Simulation summary

With scalar-relativistic r²SCAN, we obtain for an isolated pair of neutral Co and Sb atoms (lowest electronic state found, relative to the separate atoms) (remark: not checked against measurements) an E_int at R = 0.7 Å of 643.3 eV, an E_int at R = 0.8 Å of 394.9 eV and an E_int at R = 0.9 Å of 249.6 eV.
Calculations on MoCl5 adsorbed on a full inhibitor layer of butyl(dimethylamino)dimethylsilane (bound by SiMe2(nBu)(NMe2) + H* → SiC6H15* + C2H7N; 2.1 per nm²) on amorphous SiO₂ film surface with an areal OH density of 4.1/nm² (in-plane cell area 1.45 nm²) with r²SCAN+rVV10 (remark: not checked against measurements; one patch of a glass that a learned potential made; the slab has a lower form) yield a molecular E_ads, negative for exothermic adsorption of -0.67 eV.